Crystal & System & Functional & Remark & Result \\
\hline
a-InGaZnO$_{4}$ cooled at a rate of 3 × 10¹² K/s & Ga atom (bonded to 4 O; 3.63 Å from the defect) at interstitial H (charge -1; as H on metal; nearest metals Zn at 1.6 Å, In at 1.8 Å, In at 3.4 Å, In at 3.4 Å and Zn at 3.4 Å) & r2SCAN & not checked against measurements; a learned potential made the glass; usually not the lowest form at this charge; includes a lasting rearrangement of the glass; without the cell's charged background, about 0.2 eV higher per unit of positive charge; with the core hole its sign may differ & initial-state Ga 1s core-level binding energy shift relative to the Ga average in the defect-free film -0.15 eV; Ga 1s BE shift (initial state only, same atom, defective minus pristine) -0.06 eV \\
hydroxylated monoclinic HfO2(001), with 7.6 bridging OH per nm² & N atom (in C6H16HfN2; bonded to 2 C and Hf) of the adsorbed product of the step O-H* + O-Hf(NEtMe)3* → (O)2Hf(NEtMe)2* + HNEtMe (earlier: Hf(NEtMe)4 binds at O-H and loses NEtMe as HNEtMe), coverage 0.95 per nm² & r2SCAN ΔSCF on r2SCAN+rVV10 geometries & its lab check passed, but had no case like this; the product may have lower forms & BE(N 1s) relative to E$_{vac}$ of the surface prior to adsorption (single-line experimental calibration) 402.65 eV \\
the reaction Ru(EtCp)(dmpd)* + H* → Ru(EtCp)* + Hdmpd* on Ru(0001) precovered with 10.1 H per nm² & 1.59 nm² cell, Hdmpd: 2,4-dimethyl-1,3-pentadiene, dmpd: 2,4-dimethylpentadienyl & harmonic transition-state theory on rev-vdW-DF2 & this method missed its lab check on clean surfaces' barriers; the barrier may be too high, as the path starts above the reactants' lowest state; the search may have missed a lower arrangement of the layer; the path may rise further; only an estimate, as no saddle converged; may be too fast, as any rise to the separated fragments isn't counted & log₁₀(k$_{1}$/s⁻¹), forward step, per site with θ = 1 for each adsorbed reactant, T = 200 °C -0.4; log₁₀(k$_{1}$/s⁻¹), forward step, per site with θ = 1 for each adsorbed reactant, T = 300 °C 2.1; log₁₀(k$_{1}$/s⁻¹), forward step, per site with θ = 1 for each adsorbed reactant, T = 400 °C 3.8 \\
amorphous SiO2 with 4.1 Si-CH3 per nm² & P atom (in a molecule with no bond to the surface; bonded to 3 O and C) of intact adsorbed BuPO3H2, coverage 0.69 per nm² & r2SCAN on r2SCAN+rVV10 geometries & one small patch, and a learned potential made the glass & ground-state partial charge on P from Bader analysis 3.49 e; Bader charge on core-ionised P, counting the hole's positive charge 2.77 e; screening electrons gained by the adsorbate with the core hole (Bader count, which overstates charge transfer) 0.07 \\
beta-Si$_{3}$N$_{4}$ & Pt-for-Si substitution, charge -3, spin 1/2, about C1 symmetry, nucleus: N with 3 Si at 1.70 to 1.82 Å, 3.02 Å from the atom with the most spin & r2SCAN on HSE06 geometries & - & ¹⁴N NQCC -1.97 MHz; site spin magnetisation (Voronoi-cell integration) 0.012 electrons \\
otherwise hydrogen-covered silicon (001)-(2×1) surface & reaction SiH2CH3* → SiH* + CH4(g) (elimination from an adsorbed fragment; the group's CH3 leaves with one of its own H atoms) at the two atoms of one dimer (Si-SiH2CH3 and Si-H), 2.36 nm² cell & rev-vdW-DF2//r2SCAN+rVV10 & not checked against measurements & E$_{a}$ 2.58 eV; activation energy of the reverse reaction starting from the adsorbed products 1.06 eV \\